[r²SCAN+U] Cr2 O6 V1 in C2/m: maximum magnetic moment on an individual atom = 2.14 μ_B, magnetisation μ_0M = 0.67 T, spin polarization ratio at the Fermi energy (absolute value) = 100 %, energy of the lowest non-ferromagnetic order relative to the ferromagnetic state = 18.5 meV per magnetic atom
[r²SCAN+U] Cu2 Na3 Ni3 O10 in C2/m (remark: the magnetic order is undecided): maximum magnetic moment on an individual atom = 1.00 μ_B, magnetisation μ_0M = 0.00 T, energy of the lowest non-ferromagnetic order relative to the ferromagnetic state = -1 meV per magnetic atom